DFT results

Within r2SCAN+rVV10, the reaction [C6H4FN]H* + Hf(NMe2)4 → [C6H4FN]Hf(NMe2)3* + HNMe2 (Hf(NMe2)4 = tetrakis(dimethylamido)hafnium) at a full inhibitor layer of FC6H4NH2 (bound by FC6H4NH2 + OH* → C6H5NF* + H2O; 3.3 per nm²), less one molecule per cell, on amorphous HfO2 with 6.7 OH per nm² (1.19 nm² cell) (remark: one patch of a glass that a learned potential made) is found to have a shorter of the two H-N distances involved in the reaction at the transition state of 1.31 angstrom, a longer of the two H-N distances involved in the reaction at the transition state of 1.36 angstrom, a shorter of the two Hf-N distances involved in the reaction at the transition state of 2.21 angstrom and a longer of the two Hf-N distances involved in the reaction at the transition state of 2.37 angstrom.